amorphous phase of In-Ga-Zn-O with 10:1:1 cation stoichiometry, 6 Zn atoms, defect-free, quenched sample 2
functional: DFT-r2SCAN
remark: such values missed their lab check; a learned potential made the glass
mean absolute ⁶⁷Zn NQCC (C_Q) over all Zn nuclei: 23.4 MHz
average magnitude of C_Q(⁶⁷Zn) for the 4 Zn atoms bonded to 4 O: 23.6 MHz

amorphous In-Ga-Zn oxide (In:Ga:Zn = 2:2:1), O atom (bonded to 3 In and 1 Ga; to 3 In without the defect; 3.05 Å from the defect) at interstitial H (charge +1; as a hydroxyl; nearest metals Ga at 2.3 Å, Zn at 2.5 Å, Zn at 2.9 Å, In at 3.0 Å and In at 3.1 Å)
functional: DFT-r2SCAN
remark: such values missed their lab check; a learned potential made the glass
¹⁷O NMR quadrupolar coupling parameter C_Q: -1.41 MHz
asymmetry parameter η of the electric field gradient tensor: 0.35

bare AlN(10-10), surface N atom (bonded to 2 Al, and to Mo of the adsorbate; 0.1 Å above the adsorbate-free surface's top heavy atom) beside the adsorbed product of the step MoO2Cl2 → MoO2Cl* + Cl*, coverage 1.08 per nm²
functional: PBEsol ΔSCF on r²SCAN+rVV10 geometries
remark: its lab check passed, but had no case like this; the product may have lower forms
N 1s BE (vs. E_vac of the adsorbate-free surface, one-point calibration to experiment): 401.89 eV
N 1s binding energy shift relative to the substrate peak: 0.54 eV

the reaction SiN(C(CH3)(NCH3))(CH3)* → Me-amd* + Si* on Si-terminated MnP-type RhSi(011) (axes b < a < c), Me-amd: N,N'-dimethylacetamidinate
functional: harmonic transition-state theory on rev-vdW-DF2
remark: this method missed its lab check on barriers
log10 of the forward rate constant in s⁻¹ at 200 °C: 3.8
log10 of the forward rate constant in s⁻¹ at 300 °C: 5.3
log10 of the forward rate constant in s⁻¹ at 400 °C: 6.4
log10 of the site-normalized backward rate constant in s⁻¹ at unit coverages, 300 °C: 6.5

isolated Hf adatom on an unsupported hBN monolayer
functional: rev-vdW-DF2
remark: such values missed their lab check
transition level ε(2+/+) measured from the VBM: -1.58 eV
CTL (+2/+1) w.r.t. vacuum: -7.56 eV
transition level ε(+/0) measured from the VBM: 1.28 eV
CTL (+1/0) w.r.t. vacuum: -4.69 eV
transition level ε(0/-) measured from the VBM: 4.09 eV
CTL (0/-1) w.r.t. vacuum: -1.88 eV

wurtzite AlN with Mg on 16.7% of the cation sites and Si on 16.7% of the cation sites, (0001) film at +1% biaxial strain, one quasi-random Al32Mg8Si8N48 cell
functional: r²SCAN+rVV10
effective coordination number of N: 3.7
average length of bonds to N: 1.878 angstrom

N on O's site in amorphous In-Ga-Zn oxide (In:Ga:Zn = 2:1:1), at an O site originally bonded to Zn at 1.98 Å, In at 2.07 Å, In at 2.15 Å, In at 2.28 Å
functional: DFT-HSE06
remark: a learned potential made the glass; not checked against measurements, and a related check on crystals missed; a single hole may be bound too weakly; one site in one model
effective Hubbard correlation energy U of the defect: -0.94 eV

slab of Si0.5Ge0.5(100)-(2×1) with one Cl at each end of every surface dimer, one impact of a neutral 50 eV Ar atom, incident along the normal, aimed at a point 0.1 Å from the middle of the widest gap between the top atoms, on a line that passes 1.85 Å from Ge 1.2 Å below the top and 0.23 Å from Ge 2.5 Å below the top, slab at 0 K, depths below the host's highest atom, negative above it
functional: r²SCAN molecular dynamics
remark: the slab is thin for this impact; one trajectory, not a mean
depth coordinate of the projectile at time 0.8 fs: -4.56 angstrom
depth coordinate of the projectile at time 5 fs: -3.91 angstrom
depth coordinate of the projectile at time 9.2 fs: -3.26 angstrom
depth coordinate of the projectile at time 13.4 fs: -2.61 angstrom
depth coordinate of the projectile at time 17.6 fs: -1.96 angstrom
depth coordinate of the projectile at time 21.9 fs: -1.31 angstrom

S substituting for Si at the (131) twin boundary in C54 TiSi2, 1.37 solute atoms per nm², with a the shortest axis and c the longest
functional: DFT-r2SCAN
closest S-Ti approach: 2.46 angstrom
closest S-Si approach: 2.68 angstrom
Bader charge of the S solute: -1.25 e
solute-induced expansion normal to the boundary (relative to the clean boundary): 0.04 angstrom

Rh4/Ru(0001), unreacted with the surface
functional: RPBE
remark: the same calculation in r2SCAN+rVV10 missed its lab check; a larger cell may hold a lower, longer shape
energy of the heaped or upright form less the flat-lying form: 1.24 eV

CoSi2 [Fm-3m, no. 225], freestanding 1.84 nm thick membrane with (111) surface orientation, made, 18 atomic layers, both faces Si-terminated and cut 0.77 Å above the next Co layer, with 8.2 O atoms/nm² adsorbed in an ordered layer on the top face, 300 K, current along [1-21]
functional: RPBE on rescaled r²SCAN geometries
remark: not checked against measurements
ballistic conductance per unit width at E − EF = -0.2 eV: 18.4 G₀/nm
ballistic conductance per unit width at E − EF = -0.1 eV: 17.5 G₀/nm
ballistic conductance per unit width at E − EF = +0.1 eV: 16.8 G₀/nm
ballistic conductance per unit width at E − EF = +0.2 eV: 15.5 G₀/nm

gas-phase reaction Co(tfac)3 → Co(tfac)2 + tfac, tfac: trifluoroacetylacetonato
functional: ωB97M(2)//PBE0-D3(BJ)
remark: not checked against measurements; the functionals disagree widely
ΔH_diss(298 K) of the bond: 265.4 kJ/mol